Simulation summary

HSE06 gives V₂CuO₆ [C2/c, No. 15] a formation energy per atom of -2.02 eV per atom.
DD-r2SCANH predicts that CrKO₃F [P1, No. 1] has a theoretical electronic band gap of 6.68 eV.
r2SCAN predicts that Ru₈HfSi₇ [P4/mmm, No. 123] has a formation energy per atom of -0.69 eV per atom.
the study of doping limits (r2SCAN, against HSE06's band edges) gives Ga₂InO₃N [C2/m, No. 12] an n-type doping limit below the CBM of -0.89 eV and a p-type pinning level E_pin − E_VBM of 2.57 eV.
r2SCAN+rVV10 gives B₄As₃P [P6₃mc, No. 186] a magnetic moment per atom of 0.00 μ_B/atom.
r2SCAN gives the (001) surface of orthorhombic NaTaO3 [Pnma] a surface energy per unit area of 1.16 J/m^2.
r2SCAN predicts that AlMnN₂ [I-42d, No. 122] has a modulus of rigidity (G) of 78 GPa and a Young's modulus E of 205 GPa.
HSE06 predicts that VTiO₄ [Pmma, No. 51] has a theoretical electronic band gap of 0.60 eV.
r2SCAN+rVV10 predicts that TaPdBaKO₆ [F-43m, No. 216] has a volume of 12.6 Å³ per atom.
r2SCAN gives beta-Ca2SiO4 [P21/c] a magnetic moment per atom of 0.00 μ_B/atom.
r2SCAN predicts that Ni4Zn2AlGe [R-3m] has a mass density of 8.23 g/cm³, a decomposition energy (negative if stable) of 17 meV atom⁻¹, an E_coh per atom of 3.96 eV per atom and a DOS at E_F of 0.43 per eV per atom.
r2SCAN predicts that TaScO₄ [I4₁md, No. 109] has a bulk modulus of 213 GPa.